Computed values

Task: estimate the HSE06@PBE result for Si2CO6 (C2, No. 5) (-2% uniaxial strain along [010]).
Answer: theoretical band gap 8.1 eV

Task: estimate the r2SCAN meta-GGA result for KIO3 (P1) (remark: doubtful).
Answer: ⟨d_NN⟩ 2.012 angstrom

Q: What does PBE+D3(BJ) give for Sb2SSeTe (R3m, No. 160) (+1.5% biaxial strain in the (0001) plane, other dimensions held) (remark: doubtful)?
A: The effective mass of electrons is 0.32 m₀.

Q: What does PET-OMAD-S (machine-learned potential) give for Cu3Au-type AuAg3?
A: The bulk modulus K is 123 GPa.

Task: estimate the CHGNet 0.3.0 (machine-learned potential) result for 2H-indium arsenide.
Answer: min. optical phonon freq. at Γ (imag. as negative) 22.88 1/cm

Q: What does DFT (PBE) give for a free-standing 2D crystal of HfSnSeS3 (remark: doubtful: the gap is so narrow that the bands may be inverted)?
A: The effective mass of electrons is 0.34 m₀.

Task: estimate the DFT-LDA result for CoPt2Ni (P3m1, No. 156).
Answer: magnetic moment 0.8 μ_B/atom

Q: What does GFN1-xTB (tight binding) give for ordered In0.25Ga0.5Al0.25As (R3m, No. 160) (-3% uniaxial strain along [0001])?
A: The average volume per atom is 23 Å³ per atom.

Q: What does AM05 give for Rb2Sn2O3 (R-3m, No. 166) (-0.5% biaxial strain in the (0001) plane) (remark: doubtful: the differences between the cells may be largely numerical noise or rounding)?
A: The effective mass of electrons is 0.33 m₀.

Q: What does DFT (PBE) give for CsCl-type AuCd?
A: The ρ is 13.20 g/cm^3, the ⟨d_NN⟩ is 2.935 angstrom, the cell parameter a is 3.389 angstrom and the mean Cd-site bond distance (CN = 8) is 2.935 angstrom.
In the lab, it shows a = 3.327 Å (CsCl type (B2)). In the lab, AuCd (trigonal, P31m) shows a density of 14.02 g/cm³ (298 K, X-ray density, X-ray diffraction).

Q: What does HSE06@PBE give for ordered Ga0.5Al0.5N (P3m1, No. 156) (-2% biaxial strain in the (0001) plane)?
A: The theoretical lowest direct bandgap is 3.943 eV.

Q: What does DFT (PBE) give for CrCoAs2 (Pmc21, No. 26)?
A: The magnetic moment is 0.4 μ_B/atom.

Q: What does r2SCAN meta-GGA give for ordered Pt2Ge0.5Si0.5 (P-6m2, No. 187)?
A: The density of states within about 0.2 eV of the Fermi energy is 0.416 states/eV per atom.

Task: estimate the DFT-LDA result for B1 zirconium nitride (+2.4% biaxial strain in the (001) plane).
Answer: density of states within about 0.2 eV of the Fermi energy 0.340 states/eV per atom and ⟨v_F⟩ 9.858 10⁵ m/s

Task: estimate the DFT-LDA result for SrScSn2Si2 (Amm2, No. 38) (-1% biaxial strain in the (001) plane).
Answer: density of states within about 0.2 eV of the Fermi energy 0.445 states/eV per atom and average in-plane stress (tensile positive) -1.093 GPa

Q: What does MACE-MPA-0 (machine-learned potential) give for Ca2PbSnO6 (Pmm2, No. 25)?
A: The min. optical phonon freq. at Γ (imag. as negative) is -57.41 1/cm.

Task: estimate the DFT (PBEsol) result for a free-standing 2D crystal of GST124 (remark: doubtful).
Answer: E_vac − E_VBM 4.6 eV

Q: What does DFT (PBEsol) give for TiVO4 (P-421m, No. 113) (+1% biaxial strain in the (001) plane)?
A: The strain along the (001) plane normal is -0.680 %.

Q: What does DFT (PBEsol) give for La2Ru6InSi3 (Pmm2, No. 25) (-1.5% uniaxial strain along [001])?
A: The average volume per atom is 17 Å³ per atom.

Task: estimate the rigid-ion Morse (force field) result for strontium titanate (R3m, No. 160) (remark: doubtful).
Answer: min. optical phonon freq. at Γ (imag. as negative) 169.3 1/cm

Q: What does DFT (PBE) give for VNbO4 (Cmmm, No. 65)?
A: The average volume per atom is 11 Å³ per atom.

Q: What does r2SCAN meta-GGA give for Ga2BAs3 (P3m1, No. 156) (+2% biaxial strain in the (0001) plane, other dimensions held)?
A: The strain energy E_s is 9.561 meV atom⁻¹ and the average in-plane stress (tensile positive) is 3.750 GPa.

Q: What does MACE-MPA-0 (machine-learned potential) give for ordered PbHf0.5Zr0.5O3 (Fm-3m, No. 225)?
A: The average volume per atom is 15 Å³ per atom.

Task: estimate the DFT (PBE) result for Ba3Ga3Si2TaO14 (P321, No. 150) (remark: doubtful: it includes the strain energy of another functional's geometry).
Answer: E_form -2.7 eV atom⁻¹

Q: What does DFT (PBEsol) give for ordered Na0.5Li0.5TaO3 (Pmm2, No. 25)?
A: The average volume per atom is 12 Å³ per atom.

Q: What does DFT (PBEsol) give for ordered NiGe0.5Si0.5 (Pmc21, No. 26) (+3% biaxial strain in the (010) plane, other dimensions held)?
A: The density of states within about 0.2 eV of the Fermi energy is 0.284 states/eV per atom and the average in-plane stress (tensile positive) is 10.26 GPa.

Q: What does DFT (PBE) give for alpha-zinc orthovanadate (+2.4% biaxial strain in the (100) plane, other dimensions held) (remark: doubtful)?
A: The effective mass of electrons is 3.39 m₀.

Task: estimate the PET-OMat-S (machine-learned potential) result for Mg2TiSiO6 (R3, No. 146) (+1.2% uniaxial strain along [11-20]).
Answer: strain energy E_s 1.179 meV atom⁻¹ and uniaxial stress σ (positive in tension) 3.328 GPa

Q: What does DFT (PBEsol) give for CuGaAl (Fmmm, No. 69) (+3% biaxial strain in the (001) plane, other dimensions held)?
A: The density of states within about 0.2 eV of the Fermi energy is 0.356 states/eV per atom, the strain energy E_s is 17.57 meV atom⁻¹ and the average in-plane stress (tensile positive) is 6.006 GPa.

Task: estimate the RPBE result for Fe3CoB4 (Pm, No. 6) (+1.5% uniaxial strain along [010]).
Answer: density of states within about 0.2 eV of the Fermi energy 0.686 states/eV per atom, spin polarization near E_F -68.43 % and max. atomic spin moment m_s 1.340 μ_B

Task: estimate the DFT (PBE) result for ordered AlSb0.5As0.5 (Pmn21, No. 31).
Answer: min. optical phonon freq. at Γ (imag. as negative) 63.47 1/cm

Task: estimate the DFT (PBEsol) result for FeCoB2 (Pmn21, No. 31) (+1.5% uniaxial strain along [010]).
Answer: cell parameter a 2.966 angstrom, b lattice parameter 5.293 angstrom, lattice constant c 3.910 angstrom, ρ 7.378 g/cm^3, ⟨d_NN⟩ 1.950 angstrom and distance from iron to the closest atom in its first coordination shell 2.110 angstrom